Calculated properties

r2SCAN predicts that TaGaBa<sub>4</sub>O<sub>8</sub> (Cmmm) has an E above hull of 0.0 meV atom⁻¹, a crystal binding energy relative to isolated atoms of 5.96 eV per atom, a crystallographic density D<sub>x</sub> of 7.02 g cm⁻³ and a formation enthalpy with spin-orbit coupling of -2.982 eV per atom.
r2SCAN predicts that Mn<sub>5</sub>Ge<sub>3</sub> (P6<sub>3</sub>/mcm) has a Mn root mean square displacement (1D RMSD) at 0 K of 0.044 Å and a Ge root mean square displacement (1D RMSD) at 0 K of 0.039 Å.
r2SCAN+rVV10 predicts that weissbergite (TlSbS2) (P-1) has an E above hull of 0.0 meV atom⁻¹, a crystal binding energy relative to isolated atoms of 3.24 eV per atom, a crystallographic density D<sub>x</sub> of 6.06 g cm⁻³ and a formation enthalpy with spin-orbit coupling of -0.377 eV per atom. In experiments on TlSbS2 (P-1), the density is 6.1 g/cm³ (weissbergite, X-ray).
r2SCAN predicts that Tb<sub>2</sub>SrS<sub>4</sub> (Pnma) (remark: 4f levels left out) has an E above hull of 0.0 meV atom⁻¹ and a crystallographic density D<sub>x</sub> of 5.11 g cm⁻³. Experiment gives it a density of 5.16 g/cm³ (CaFe2O4 type, X-ray density).
r2SCAN gives LaGaOSe2 (Pca21) (at 600 K) a frequency at 50% cumulative lattice thermal conductivity of 48 cm^-1 and a frequency at 90% cumulative lattice thermal conductivity of 214 cm^-1.
HSE06 gives Cu<sub>2</sub>Ca<sub>3</sub>O<sub>4</sub>F<sub>2</sub> (I4/mmm) an electronic dielectric constant of 3.78, an optical index n of 1.94, a linear birefringence of 0.301, an electronic zero-frequency reflectivity R(0) of 0.103 and an electronic polarizability α<sub>e</sub> of 15.5 Å³ per formula unit.
r2SCAN predicts that Ga<sub>4</sub>HgAs<sub>4</sub>S (R3m) has a total (electronic + ionic) dielectric constant of 15.1.
r2SCAN with spin–orbit coupling gives holes in CrB-type VB (remark: The undoped crystal's own electrons and holes change the coefficient by 10 μV/K or more up to 10²¹ per cm³ at 300 K, up to 10²¹ at 600 K and up to 10²¹ at 900 K, and the second set's often at heavier doping and lower temperature too. Those values, of which some even have their sign reversed, hang on the overlap, and on giving electrons and holes the same relaxation time. r2SCAN can close a real gap. HSE06 gives these bands no gap) a Seebeck coefficient S at T = 900 K and doping concentration 1e+18 cm⁻³ of -38 μV/K, a Seebeck coefficient S at T = 900 K and doping concentration 1e+19 cm⁻³ of -38 μV/K, a Seebeck coefficient S at T = 900 K and doping concentration 1e+20 cm⁻³ of -38 μV/K and a Seebeck coefficient S at T = 900 K and doping concentration 1e+21 cm⁻³ of -38 μV/K.
r2SCAN+rVV10 predicts that Sn<sub>2</sub>ZrSe<sub>4</sub> (Pbam) has a mean Zr on-site force constant of 123 N/m, a mean Sn on-site force constant of 83 N/m and a mean Se on-site force constant of 97 N/m.
r2SCAN predicts that Ti<sub>2</sub>NdLiO<sub>6</sub> (Pmc2<sub>1</sub>) (remark: without LO-TO splitting) has a highest optical phonon frequency at Γ of 816 cm^-1.
r2SCAN+U and HSE06 predicts that MoSc<sub>2</sub>MgO<sub>6</sub> (P1) has a highest polar longitudinal optical phonon frequency of 758 cm^-1.
r2SCAN+rVV10 gives Ac<sub>2</sub>GeCl<sub>2</sub> (P-3m1) (at 600 K) a frequency at 50% cumulative lattice thermal conductivity for 100 nm grains of 43 cm^-1 and a frequency at 90% cumulative lattice thermal conductivity for 100 nm grains of 101 cm^-1.